First-principles data

Calculations on the etch step (*O)2SnF2 + HF(g) → (*O)SnF3···*OH (HF adding across the Sn-O back bond; once the site has reacted with 1 HF; Sn in place of the reacting Si atom; the site also has a dative bond to *OH) on single-silanol-terminated (101) surface of α-cristobalite SiO₂ with a hydroxyl density of 4.9 nm⁻² (1.63 nm² supercell) with rev-vdW-DF2//r2SCAN+rVV10 (remark: not checked against measurements) yield an initial-state adsorption energy Ead (negative for binding) of -0.52 eV, a relative energy of the product (separated reactants = 0) of -0.65 eV and an E(product) − E(separated reactants) at the best site found of -0.74 eV.

With rev-vdW-DF2//r2SCAN+rVV10, we obtain for the reaction MoOCl4 → MoOCl3* + Cl* on bare (100) face of TiN (1.16 nm² surface unit cell) (remark: not checked against measurements; other bonds change too) an energy of the adsorbed products relative to the separated reactants of -5.38 eV.

With rev-vdW-DF2, we obtain for a bilayer of α-In2Se3 (fourfold side up) on α-In2Se3 (fourfold side down) in AbBcA AcBbA stacking (+1% equibiaxial strain, bottom-up stacking notation, uppercase anions) (remark: not checked against measurements; sensitive to the choice of valence shells) a relative energy ΔE (reference: AbBcA BaCcB stacking) of 116.02 meV per unit cell and a spacing of the atomic planes bounding the van der Waals gap of 3.798 Å.

Calculations on Cu diffusion via vacancies in Mo₂N in I4₁/amd (substituting for Mo, as a complex with a vacant Mo site) with r2SCAN meta-GGA yield a QTAIM charge of Cu in the ground-state configuration of 0.20 e, a magnetic moment of Cu in the lowest-energy state of 0.0 Bohr magnetons, a relaxation volume in the lowest-energy state of -3.7 Å^3, a shortest Cu-N distance in the lowest-energy state of 2.22 Å and a shortest Cu-Mo distance in the lowest-energy state of 2.67 Å.